DFT results

Crystal; Symmetry; Case; Method; Remark; Result
tetragonal zirconium dihydride; -; oxygen on the hydrogen site (OH), 1 out of 32; DFT-r2SCAN; -; DOS near E_F (about ±0.4 eV) 0.264 states/eV per atom
Zr2RuC; P63/mmc; neutral interstitial ruthenium (Ru_i), 32 atoms per supercell, pure elements as reference; DFT (LDA); doubtful: it includes the strain energy of another functional's geometry; energy of formation -0.06 eV
MnFePtNi; P4mm; (110) surface, 5.7 Å film; MACE-MPA-0 (machine-learned potential); -; E_surf 1.90 J/m²
TaSiC2; P3m1; (11-20) face, thickness t = 6.4 Å; DFT (LDA); -; work function Φ 4.20 eV
monoclinic cobalt monogermanide; -; (100) face, thickness t = 17.0 Å; DFT-PBEsol; -; work function Φ 4.57 eV
In2NAs; R3m; (11-20) face, thickness t = 5.8 Å; DFT-PBEsol; -; calculated E_gap 0.25 eV
LiNbO3-type lithium tantalate; -; (11-20) face, thickness t = 10.3 Å; DFT-PBEsol; -; E_surf 1.32 J/m²
In3Ga5As8; Amm2; -; DFT (LDA); -; calculated E_gap (HOMO-LUMO) 0.000 eV